Task: estimate the r²SCAN result for the (310) surface of Ta₄NiB [No. 125] (without spin polarization).
Answer: surface energy 3.07 J/m2